Simulation summary

crystal  case  method  remark  result
a free-standing (112) film of 8 cation layers cut from tetragonal (P42/nmc) Hf0.5Zr0.5O2  indexed on a 3.6 × 3.6 × 5.2 Å cell, Hf and Zr in alternate planes, 2×1 cell, bare  r²SCAN+rVV10  this method missed its lab check; it may have no barrier to the lower form; only metastable  interlayer relaxation between cation layers 1 and 2 relative to the bulk (numbered from the surface, averaged over both faces) -15.6 %; interlayer relaxation between cation layers 2 and 3 relative to the bulk (numbered from the surface, averaged over both faces) 8.4 %; interlayer relaxation between cation layers 3 and 4 relative to the bulk (numbered from the surface, averaged over both faces) -1.4 %; interlayer relaxation between cation layers 4 and 5 relative to the bulk (numbered from the surface, averaged over both faces) -0.2 %
a free-standing (111) film of 3 cation layers cut from polar orthorhombic (Pca21) ZrO2  polar axis c, with 4 H2O taken up on each face and 1 × (H⁺ taken off on the positive face and H⁺ added on the negative face) per 46 Å² cell  r²SCAN+rVV10  not checked against measurements  expansion (+) or contraction (−) of the 1–2 cation layer spacing relative to bulk (numbering starts at the face the polarization points toward) -0.6 %; expansion (+) or contraction (−) of the 2–3 cation layer spacing relative to bulk (numbering starts at the face the polarization points toward) -0.4 %
free-standing (101)-oriented film of polar orthorhombic HfO₂ (Pmn21, 6 cation layers thick)  indexed on a 3.4 × 5.1 × 3.8 Å cell, with 1 × (OH⁻ added on the positive face and H⁺ added on the negative face) per 26 Å² cell, faces named by its polarization as cut  r²SCAN+rVV10  not checked against measurements; the film left that phase as it relaxed, and what it became depends on the search  expansion (+) or contraction (−) of the 1–2 cation layer spacing relative to bulk (numbering starts at the face the polarization points toward) -4.3 %; expansion (+) or contraction (−) of the 2–3 cation layer spacing relative to bulk (numbering starts at the face the polarization points toward) -1.0 %; expansion (+) or contraction (−) of the 3–4 cation layer spacing relative to bulk (numbering starts at the face the polarization points toward) -0.9 %; expansion (+) or contraction (−) of the 4–5 cation layer spacing relative to bulk (numbering starts at the face the polarization points toward) 0.1 %; expansion (+) or contraction (−) of the 5–6 cation layer spacing relative to bulk (numbering starts at the face the polarization points toward) -1.2 %